Calculated properties

Compound  Space group  Case  Method  Result
Li3BN2 (lithium boron nitride)  P4_2/mnm, #136  neutral vacancy on the B sublattice, B-rich regime  DFT-r2SCAN  formation energy E_f 5.41 eV
VO2 (vanadium dioxide)  P2_1/c, #14  (11-1) surface plane  DFT-r2SCAN  surface energy per unit area 0.66 J m-2
NbO-type molybdenum mononitride  -  -  DFT-r2SCAN  magnetic moment per atom 0.00 μ_B/atom
SrCuN  Pnma, #62  -  DFT-HSE06  calculated VBM–CBM gap 1.15 eV
Ni4PtO6(010) slab  Fddd, #70  -  r²SCAN+U  surface energy per unit area 1.32 J m-2
RhPb2(321) slab  I4/mcm, #140  -  DFT-r2SCAN  surface energy per unit area 0.62 J m-2
Si3AsN3  P63mc  (10-10) surface  DFT-r2SCAN  semilocal ionization energy 5.83 eV; semilocal EA 3.51 eV
Gd3Co  Pnma, #62  interstitial H  DFT-r2SCAN  binding energy E_b of one inserted H atom 0.86 eV; effective volume of one added hydrogen atom 7.4 Å³; total magnetic moment of the cell with one extra H atom relative to the pristine cell 0.48 μB